| crystal | system | functional | remark | result |
|---|---|---|---|---|
| Mo(CO)₆ adsorbate on a fluorinated m-ZrO₂(1̄11) slab, 18.0 F atoms/nm² | 0.75 intact molecules per nm² | r2SCAN+rVV10 | the surface is metastable, as it has a lower form; a bond of the surface opens | deformation energy of the surface 0.28 eV; deformation energy of the adsorbate 0.07 eV; interaction energy of the deformed adsorbate and surface -1.03 eV; nonlocal dispersion term of the adsorption energy -0.45 eV |
| Si₂Cl₆ adsorbed on a β-Si₃N₄(0001) surface terminated with 6.0 OH nm⁻² and 6.0 NH nm⁻² | 0.67 intact molecules per nm² | r2SCAN+rVV10 | partly dissociated, with a bond stretched by over 18%; the surface is metastable, as it has a lower form; a bond of the surface opens | deformation energy of the surface 2.06 eV; deformation energy of the adsorbate 3.21 eV; interaction energy of the deformed adsorbate and surface -6.19 eV; nonlocal dispersion term of the adsorption energy -0.58 eV |
| PH₃ on the (111) face of fluorinated bixbyite Y₂O₃ with 3.1 bridging F/nm² | 0.52 intact molecules per nm² | r2SCAN+rVV10 | - | deformation energy of the surface 0.04 eV; deformation energy of the adsorbate 0.02 eV; interaction energy of the deformed adsorbate and surface -0.64 eV; nonlocal dispersion term of the adsorption energy -0.14 eV; zero-point energy change on adsorption 0.06 eV; highest harmonic wavenumber of the adsorbate 2455 cm-1 |
| AlEt3 adsorbed on bare Mo(110) | coverage 0.89 per nm², intact | r2SCAN+rVV10 | at best metastable, as a reacted form is lower in r2SCAN+rVV10 | deformation energy of the surface 0.21 eV; deformation energy of the adsorbate 0.62 eV; interaction energy of the deformed adsorbate and surface -3.43 eV; nonlocal dispersion term of the adsorption energy -0.81 eV |
| TiCl₄ adsorbed on the clean GaSb(110) surface | 0.63 intact molecules per nm² | r2SCAN+rVV10 | - | deformation energy of the surface 0.15 eV; deformation energy of the adsorbate 0.64 eV; interaction energy of the deformed adsorbate and surface -1.59 eV; nonlocal dispersion term of the adsorption energy -0.43 eV; zero-point energy change on adsorption 0.01 eV; highest harmonic wavenumber of the adsorbate 473 cm-1 |
| TiI₄ on α-quartz SiO₂(0001) with 9.7 geminal silanols per nm² | 0.70 intact molecules per nm² | r2SCAN+rVV10 | - | deformation energy of the surface 0.21 eV; deformation energy of the adsorbate 0.43 eV; interaction energy of the deformed adsorbate and surface -1.29 eV; nonlocal dispersion term of the adsorption energy -0.53 eV; zero-point energy change on adsorption 0.01 eV; highest harmonic wavenumber of the adsorbate 319 cm-1 |
| PCl₃ on clean Ge(100)-p(2×2) with buckled dimers | 0.78 intact molecules per nm² | r2SCAN+rVV10 | at best metastable, as a reacted form is lower in r2SCAN+rVV10 | deformation energy of the surface 0.07 eV; deformation energy of the adsorbate 0.07 eV; interaction energy of the deformed adsorbate and surface -1.09 eV; nonlocal dispersion term of the adsorption energy -0.33 eV; zero-point energy change on adsorption 0.03 eV; highest harmonic wavenumber of the adsorbate 514 cm-1 |
| tBuNH2 adsorbed on bare NiAl(110) | 1.08 intact molecules per nm² | r2SCAN+rVV10 | - | deformation energy of the surface 0.13 eV; deformation energy of the adsorbate 0.05 eV; interaction energy of the deformed adsorbate and surface -1.40 eV; nonlocal dispersion term of the adsorption energy -0.36 eV |
| HfCp(NMe2)3 adsorbed on bare TiN(111), ending in Ti | 0.68 intact molecules per nm² | r2SCAN+rVV10 | partly dissociated, with a bond stretched by over 18%; the slab's magnetism is unchecked; the slab's magnetism is probably much exaggerated; at best metastable, as a reacted form is lower in r2SCAN+rVV10 | deformation energy of the surface 0.08 eV; deformation energy of the adsorbate 4.86 eV; interaction energy of the deformed adsorbate and surface -8.33 eV; nonlocal dispersion term of the adsorption energy -0.90 eV |
| Ta(NtBu)(NEt2)3 adsorbed on a free monolayer of MoS2, with one top S in 16 missing | 0.72 intact molecules per nm² | r2SCAN+rVV10 | the gap nearly closes, so it's sensitive to the cell and method | deformation energy of the surface 0.00 eV; deformation energy of the adsorbate 0.03 eV; interaction energy of the deformed adsorbate and surface -1.07 eV; nonlocal dispersion term of the adsorption energy -0.89 eV |
| ClF3 adsorbed on Si0.5Ge0.5(100)-(2×1), with one H on each dimer atom | coverage 0.82 per nm², intact | r2SCAN+rVV10 | one random arrangement of the alloy; at best metastable, as a reacted form is lower in r2SCAN+rVV10 | deformation energy of the surface 0.18 eV; deformation energy of the adsorbate 0.39 eV; interaction energy of the deformed adsorbate and surface -1.12 eV; nonlocal dispersion term of the adsorption energy -0.19 eV; zero-point energy change on adsorption -0.01 eV; highest harmonic wavenumber of the adsorbate 615 cm-1 |
| HfCl₄ adsorbed on the clean TaC(100) surface | 0.78 intact molecules per nm² | r2SCAN+rVV10 | - | deformation energy of the surface 0.82 eV; deformation energy of the adsorbate 2.77 eV; interaction energy of the deformed adsorbate and surface -7.67 eV; nonlocal dispersion term of the adsorption energy -0.76 eV; zero-point energy change on adsorption 0.04 eV; highest harmonic wavenumber of the adsorbate 308 cm-1 |
| SiH4 adsorbed on amorphous HfO2 with 6.7 OH per nm² | coverage 0.84 per nm², intact | r2SCAN+rVV10 | one small patch, and a learned potential made the glass | deformation energy of the surface 0.01 eV; deformation energy of the adsorbate 0.01 eV; interaction energy of the deformed adsorbate and surface -0.42 eV; nonlocal dispersion term of the adsorption energy -0.23 eV; zero-point energy change on adsorption 0.05 eV; highest harmonic wavenumber of the adsorbate 2265 cm-1 |
| RuO₄ adsorbed on the clean Cu₂O(111) surface | 0.81 intact molecules per nm² | r2SCAN+rVV10 | partly dissociated, with a bond stretched by over 18%; a bond of the surface opens | deformation energy of the surface 4.09 eV; deformation energy of the adsorbate 4.66 eV; interaction energy of the deformed adsorbate and surface -11.30 eV; nonlocal dispersion term of the adsorption energy -0.51 eV; zero-point energy change on adsorption 0.00 eV; highest harmonic wavenumber of the adsorbate 699 cm-1 |
| SiF4 adsorbed on bare Co(0001) | coverage 1.19 per nm², intact | r2SCAN+rVV10 | - | deformation energy of the surface 0.00 eV; deformation energy of the adsorbate 0.00 eV; interaction energy of the deformed adsorbate and surface -0.31 eV; nonlocal dispersion term of the adsorption energy -0.22 eV; zero-point energy change on adsorption 0.01 eV; highest harmonic wavenumber of the adsorbate 1021 cm-1 |
| atomic N adsorbed on bare MgO(100) | coverage 0.71 per nm² | r2SCAN+rVV10 | - | deformation energy of the surface 0.72 eV; interaction energy of the deformed adsorbate and surface -1.65 eV; nonlocal dispersion term of the adsorption energy -0.09 eV; zero-point energy change on adsorption 0.08 eV; highest harmonic wavenumber of the adsorbate 887 cm-1 |